First-principles data

NbAs [I41md], free-standing 1.73 nm thick (100) film, 10 atomic layers, 300 K, current along [010]
functional: PBEsol on rescaled r2SCAN geometries
remark: not checked against measurements; functionals differ widely on its moments; very sensitive to the Fermi level
conductance per unit width in the ballistic limit (Fermi energy shifted by -0.2 eV): 7.39 G₀/nm
conductance per unit width in the ballistic limit (Fermi energy shifted by -0.1 eV): 6.26 G₀/nm
conductance per unit width in the ballistic limit (Fermi energy shifted by +0.1 eV): 4.22 G₀/nm
conductance per unit width in the ballistic limit (Fermi energy shifted by +0.2 eV): 4.21 G₀/nm

clean InP(110), reaction H2O(g) → OH* + H* (dissociative adsorption; OH goes to the In atom and H to the P atom) at two bonded surface atoms (bare In and bare P), 1.47 nm² cell
functional: RPBE//r2SCAN+rVV10
remark: r2SCAN+rVV10 missed its lab check on barriers
forward barrier from the adsorbed state: 1.39 eV
transition-state energy relative to the separated reactants: 0.90 eV
activation energy of the back reaction from an intermediate: 0.18 eV

beta-Si3N4, substitutional Os on the Si site (Os(Si)), charge +2, spin 1, about Cs symmetry, nucleus: Os with 4 N at 1.81 to 1.89 Å, part of the defect and with the most spin
functional: HSE
remark: transition-metal guests' couplings missed their lab check; the ground state is unsure; much of the isotropic part may be the PAW potential's error; the PAW potential made test molecules' isotropic parts too large; the orbital term is left out, and may be large; the isotropic part lacks core polarization; in a test radical the isotropic part was over 25% off the all-electron value
smallest-magnitude principal value of the ¹⁸⁹Os hyperfine tensor: -207 MHz
principal Os-189 HFCC of intermediate magnitude: -244 MHz
¹⁸⁹Os A-tensor principal component (largest in magnitude): -291 MHz

a single In adatom at a close-packed step of Ta(110)
functional: transition-state theory on PBEsol
remark: the same calculation in r2SCAN+rVV10 missed its lab check on barriers
hopping rate per path along the step edge, at its foot, at 25 °C: 1.3e+08 s⁻¹
hopping rate per path along the step edge, at its foot, at 100 °C: 8.7e+08 s⁻¹
hopping rate per path along the step edge, at its foot, at 250 °C: 7.7e+09 s⁻¹
hopping rate per path along the step edge, at its foot, at 400 °C: 2.6e+10 s⁻¹

α-cristobalite SiO2(101) surface with 4.9 single silanol groups per nm², C atom (in C8H17FeN2; bonded to 3 H and C; C-C 1.50 Å) of the adsorbed product of the step O-H* + Fe(iPr-amd)2 → O-Fe(iPr-amd)* + HiPr-amd (iPr-amd = N,N'-diisopropylacetamidinato), areal coverage of 0.61 per square nanometer
functional: PBEsol ΔSCF on r2SCAN+rVV10 geometries
remark: its lab check passed, but had no case like this; the product may have lower forms; less sure, as electrons probably drifted into a level that the hole pulls down
EB(C 1s) (adsorbate-free surface E_vac = 0, calibrated to one experimental line): 290.75 eV

reaction Hdmap* → dmap* + H* on Al-terminated Ni2Al3(10-11), Hdmap: 1-dimethylamino-2-propanol, dmap: 1-dimethylamino-2-propoxide
functional: RPBE//rev-vdW-DF2
forward activation barrier from the adsorbed reactant: 0.27 eV
transition-state energy referenced to the vapor-phase reactant: 0.13 eV

P_1 on clean GaN(10-10)
functional: r2SCAN+rVV10
remark: may depend on the cell and k-mesh
nearest N neighbor distance in the transition-state geometry of the most favorable hop: 1.81 Å
adatom height at the transition state of the easiest hop, relative to the clean surface's outermost atom: 1.34 Å
Bader charge at the saddle point of the lowest-barrier hop: 0.63 e
absolute value of the Hirshfeld-projected spin moment on the adatom, easiest-hop TS: 0.09 Bohr magnetons

TiSi [Pnma], random substitution of silicon by fluorine, 6.2 defects per 100 lattice sites, i.e. 12% of the Si sublattice, static lattice, directionally averaged
functional: r2SCAN + Kubo-Greenwood on PBEsol geometries
remark: may be somewhat high, as the method gives the perfect crystal a resistivity too; the host has few or slow carriers, so it may be off severalfold; many defects may have changed form on relaxing
electrical resistivity in the T → 0 limit: 196 μΩ-cm
ρ_res/c (c = defect concentration): 31 μΩ cm per % of sites

sapphire (Al2O3), O–Cl defect pair (O(i)–Cl(O)), charge 0, spin 1/2, about C1 symmetry, nucleus: Al with 4 O at 1.77 to 1.85 Å and 1 Cl at 2.28 Å, 2.93 Å from the atom with the most spin
functional: HSE
remark: this charge is never the stable one; the isotropic part lacks core polarization
²⁷Al isotropic hyperfine coupling constant: -15.3 MHz
²⁷Al dipolar hyperfine coupling b (A∥ = a_iso + 2b): 0.90 MHz

single H atom on free-standing 1L h-BN with a 5-7-7-5 Stone–Wales defect, incident from the upper side and resting where it lands, relaxed defect with inequivalent faces
functional: HSE06-D3(BJ) on r2SCAN+rVV10 geometries
remark: the atom heals the defect
net spin magnetic moment μs: 1 Bohr magnetons
calculated Eg at Γ (72-atom periodic sheet): 2.01 eV

elementary step CH3CH2OH(ad) → CH3CH2O(ad) + H(ad) on acac-modified Ir(111) (ligand density 3.1 nm⁻²), 1.61 nm² cell, acac: acetylacetonate
functional: rev-vdW-DF2
remark: this method missed its lab check on clean surfaces' barriers; the layer has a lower arrangement that the search missed; the layer rearranges into a lower form than its reference; the search may have missed a lower arrangement of the layer; the clean surface's cell may differ in width
ΔΔE_TS (covered − clean, each vs. gas phase): 0.31 eV

β-Ga2O3 [C2/m], vacancy–Ca defect pair (Va(O)–Ca(Ga)), charge +2, spin 1/2, on the Ga site with 4 O at a mean 1.84 Å and the O site with 3 Ga at a mean 1.91 Å, about C1 symmetry, nucleus: O with 2 Ga at 1.90 to 2.06 Å and 1 Ca at 2.34 Å, with the most spin
functional: HSE
¹⁷O hyperfine coupling (Axx + Ayy + Azz)/3: -57.7 MHz
anisotropic ¹⁷O hyperfine coupling constant b (A∥ = a + 2b): -125 MHz
electric quadrupole interaction constant eQV_zz/h of O-17: -12.5 MHz
EFG asymmetry parameter η: 0.46
local spin population from Voronoi analysis: 0.829 electrons
s-projected spin magnetization within the atom's PAW sphere: 0.013 electrons

transition state of the gas-phase abstraction Cu(P(CH3)3)Cp + OH → Cu(P(CH2)(CH3)2)Cp + H2O, doublet-state reaction
functional: ωB97X-D3(BJ)
absolute value of the imaginary frequency: 252 cm-1
length of the additional Cu-O bond between the two reactants: 2.20 Å
Mayer bond order (MBO) of the additional Cu–O bond linking the reactants: 0.31
Hirshfeld charge of the first reactant fragment: 0.11 e
summed atomic spin populations Σρ_spin of the reactant 1 fragment: 0.96

Ru_3 on θ-TaN(0001) terminated by 1 ML NH at the next N sites, most stable configuration found, no reaction with the surface
functional: RPBE
remark: the same calculation in r2SCAN+rVV10 missed its lab check; the intact adatom is only metastable; rests on an intact structure that is metastable against reacting with the surface; an idealized termination
Eb = [n E_adatom/slab − E_cluster/slab − (n − 1) E_slab]/n: 0.94 eV
binding energy of one atom to the rest of the adsorbed cluster, relative to an isolated adatom (positive if bound): 1.66 eV

zinc-blende SiGe [F-43m], interstitial F next to interstitial O, an ordered alloy, charge +1, Cs symmetry
functional: RPBE at r2SCAN's lattice
length of the O–Si bond at the defect center in a supercell of 64 lattice sites with single-k-point sampling: 1.629 Å
length of the F–Si bond at the defect center in a supercell of 64 lattice sites with single-k-point sampling: 1.693 Å

diamond (C), substitutional Co dopant (Co(C)), defect conc. 1E20/cm3, q = -2, 3 unpaired e⁻, excl. free-carrier scattering
functional: PBEsol (partly with r2SCAN force constants) + T-matrix and Boltzmann transport
remark: the same calculation in r2SCAN missed its lab check on dopants that give free carriers; leaves out scattering by the defect's spin or reorientation; from a small supercell, whose images affect the defect strongly
300 K lattice thermal conductivity with phonon MFPs boundary-limited to 20 nm: 63.0 W/m·K
300 K lattice thermal conductivity with phonon MFPs boundary-limited to 100 nm: 165 W/m·K
300 K lattice thermal conductivity with phonon MFPs boundary-limited to 1000 nm: 309 W/m·K

Si(110) with a monolayer of H (one on each outermost Si atom), etch step (*Si)(*SiH)2SiH + Cl2(g) → (*SiH)2SiHCl + *SiCl (Cl2 breaking the Si-Si back bond), A_cell = 1.25 nm²
functional: r2SCAN+rVV10
remark: its k-points omit Γ, so the gap may be too wide
highest occupied level of the slab relative to the vacuum level before reaction: -5.31 eV
E_LUMO − E_vac of the slab before reaction: -3.23 eV
highest occupied energy level of the slab relative to vacuum after the reaction step and removal of any gaseous product: -5.65 eV
lowest unoccupied eigenvalue of the reacted slab, referenced to the vacuum level, with no gas-phase products present: -3.55 eV

a shorted capacitor of polar (Pca21) ZrO2 (001) between W(110) electrodes, 8 cation planes thick, bcc W strained to fit the film, abrupt single-domain model, polarization counted from cubic fluorite, with 1/2 O removed for each outermost cation at its top interface, polarized away from the top interface
functional: PBEsol on r2SCAN+rVV10 geometries
remark: not checked against measurements
out-of-plane electric field E_film (negative if opposed to the polarization P): 2.7 MV/cm

bare Mo(110), band of the C-H stretch of CH3 bonded to N (the higher in wavenumber of 2 such; 2 modes per cell) at the reacting site before the step NMe2* → NMe* + CH3* (earlier: NMe2 is adsorbed alone), 1.1 nm² cell
functional: rev-vdW-DF2
remark: not checked against measurements
infrared intensity per cell for polarization perpendicular to the surface: 60 km/mol

the aqueous cleavage of the Si-N bond of SiCl(OH)2-NHSiH3 (a cluster model of nitride with leftover Cl) by OH⁻ with N(CH3)4⁺, 3 further explicit waters, etchant at 1 mol/L, its parts already together, associative path
functional: r2SCAN-D4/SMD//B3LYP-D4
remark: this method missed its lab check
ΔG of the reactant complex vs. separated reactants (25 °C): -35.7 kJ/mol
Gibbs free energy difference ΔG at 25 °C of transition state 1 (Si-O formation accompanied by H transfer) with respect to the sum of the isolated reactants: 25.3 kJ/mol
Gibbs free energy at 25 °C of adduct intermediate Int1 referenced to the infinitely separated reactants: -26.8 kJ/mol
ΔG‡(TS2, H transfer) measured from the separated reactants at 25 °C: 28.1 kJ/mol
G(INT2, adduct) − G(separated reactants) at 25 °C: 2.3 kJ/mol
Gibbs free energy of TS3 (Si-N bond cleavage) relative to the separated reactants at 25 °C: 5.1 kJ/mol

InGaZnO4 [P2/m], O–Al defect pair (O(i)–Al(Ga)), cation-ordered cell, M = 1 μB at charge -1, M = 0 μB at charge -2, metastable structure in charge state -2
functional: HISS
remark: one charge is never the lowest (negative U); the pair isn't bound at some charges; such values missed their lab check
lattice relaxation energy in charge state -1, starting from the relaxed structure of charge state -2: 1.58 eV
lattice relaxation energy in charge state -2, starting from the relaxed structure of charge state -1: 2.11 eV

near-interfacial germanium vacancy in a SiO2/Si0.5Ge0.5 heterostructure ((001) orientation, Si0.5Ge0.5 strained to match Si), in the Si0.5Ge0.5, 4.9 Å away from interface 2, site bonded to 2 germanium and 2 silicon atoms
functional: r²SCAN
remark: one site in one model; one charge is only metastable; not converged with the cell's size; the same calculation in HSE06 missed its lab check
Et − Ev (+1/0), Si0.5Ge0.5: -0.34 eV
Et − Ev (0/-1), Si0.5Ge0.5: -0.04 eV

Pt(111)/a-ZrO2/Pt(111), O atom (bonded to 3 Zr at 2.15 to 2.46 Å and 1 Pt at 2.16 Å; 2.2 Å into the amorphous ZrO2 from the electrode's outer plane) in a stack
functional: LAK ΔSCF on r2SCAN geometries
remark: atoms' shifts narrowly missed their lab check; one small model of the interface; the oxide's binding energies are probably too high
Fermi-level-referenced O 1s binding energy (calibrated with one measured line): 529.44 eV

MgZnO2 [Pmc21], Ba on Mg's site, an ordered alloy
functional: r²SCAN
Bader charge of the Ba atom in charge state 0: 1.47 e